When Ru solute in VN (P-6m2) (rich limits set by the pure elements or spontaneous vacancies, ignoring other compounds) is calculated with RPBE on r2SCAN geometries (remark: the same calculation in r2SCAN missed its lab check; this route is in doubt), the activation energy for N-vacancy-mediated diffusion at equilibrium under V-rich conditions, referenced to the most stable site is 6.39 eV and the Q (V_N mechanism, equilibrium, N-rich, from the most stable site) is 12.23 eV.
When Cu solute in TaN (P-6m2) (rich limits set by the pure elements or spontaneous vacancies, ignoring other compounds) is calculated with optB86b-vdW on r2SCAN geometries (remark: the same calculation in r2SCAN missed its lab check; may not be converged with the cell's size; this route is in doubt), the activation energy for N-vacancy-mediated diffusion at equilibrium under Ta-rich conditions, referenced to the most stable site is 6.66 eV and the Q (V_N mechanism, equilibrium, N-rich, from the most stable site) is 14.67 eV.